[DFT-r2SCAN] amorphous indium hafnium oxide (In:Hf = 5:1 in atomic ratio) with interstitial hydrogen, charge state q = +1, hydroxyl with r(O–In) = 2.21, 2.28, 2.36 Å and r(H···O) = 2.04 Å to the next O (remark: a learned potential made the glass; this method's wavenumbers just missed their lab check): ω(O-H), harmonic stretch = 3632 cm-1, O–H bond length = 0.972 Å, Bader net charge on hydrogen = 0.58 e
[DFT-r2SCAN] amorphous indium lanthanum oxide (In:La = 5:1 in atomic ratio) with interstitial hydrogen, q = -1, H attached to an O that binds In at 2.17 Å, La at 2.38 Å and La at 3.08 Å, with the second-nearest O 1.71 Å from H (remark: a learned potential made the glass; this method's wavenumbers just missed their lab check): ω(O-H), harmonic stretch = 3273 cm-1, O–H bond length = 0.985 Å, Bader net charge on hydrogen = 0.60 e
[DFT-r2SCAN] amorphous tin zinc oxide (Sn:Zn = 1:2 in atomic ratio) with interstitial hydrogen, charge state q = -1, hydroxyl with r(O–Zn) = 1.95, 1.99, 2.06 Å and r(H···O) = 1.6 Å to the next O (remark: a learned potential made the glass; this method's wavenumbers just missed their lab check): ω(O-H), harmonic stretch = 2954 cm-1, O–H bond length = 1.004 Å, Bader net charge on hydrogen = 0.62 e
[DFT-r2SCAN] H interstitial in 3:1:2 (In:Si:Zn) amorphous In-Si-Zn oxide, charge state q = +1, hydroxyl with r(O–In) = 2.13, 2.16, 2.36 Å and r(H···O) = 2.4 Å to the next O (remark: a learned potential made the glass; this method's wavenumbers just missed their lab check): ω(O-H), harmonic stretch = 3704 cm-1, O–H bond length = 0.969 Å, Bader net charge on hydrogen = 0.58 e
[DFT-r2SCAN] interstitial H in amorphous In-Sn oxide (In:Sn = 9:1), charge -1, as a hydroxyl whose O is bonded to In at 2.18 Å, In at 2.20 Å, In at 2.56 Å, with the next O 2.15 Å from H (remark: a learned potential made the glass; this method's wavenumbers just missed their lab check): ω(O-H), harmonic stretch = 3653 cm-1, O–H bond length = 0.971 Å, Bader net charge on hydrogen = 0.58 e
[DFT-r2SCAN] amorphous indium tungsten oxide (In:W = 14:1 in atomic ratio) with interstitial hydrogen, charge state q = -1, hydroxyl with r(O–In) = 2.12, 2.21, 2.34 Å and r(H···O) = 1.63 Å to the next O (remark: a learned potential made the glass; this method's wavenumbers just missed their lab check): ω(O-H), harmonic stretch = 2822 cm-1, O–H bond length = 1.011 Å, Bader net charge on hydrogen = 0.62 e
[DFT-r2SCAN] interstitial H in amorphous In-Si oxide (In:Si = 14:1), charge -1, as a hydroxyl whose O is bonded to In at 2.15 Å, In at 2.26 Å, In at 2.36 Å, with the next O 2.18 Å from H (remark: a learned potential made the glass; this method's wavenumbers just missed their lab check): ω(O-H), harmonic stretch = 3647 cm-1, O–H bond length = 0.969 Å, Bader net charge on hydrogen = 0.57 e